Simulation summary

At the r²SCAN+rVV10 level, the reaction B-N + HBr → B-Br + H-N of one molecule with one B-N bond in amorphous sp² network of BN (final state of the reaction at one typical site: 1.48 Å bond, attacked B with 3 N neighbors, leaving N with 3 B neighbors, angles to the bond 105° and 108°) (remark: the glass is a bond-switching model) shows a B–N distance for the scissile bond (attacked to departing atom) of 2.82 Å, an internuclear distance r between the attacked boron and the bromine of the attacking molecule of 2.11 Å, a separation between the incoming molecule's Br and the transferred H of 3.71 Å and a distance between the leaving N and the transferred H of 1.03 Å.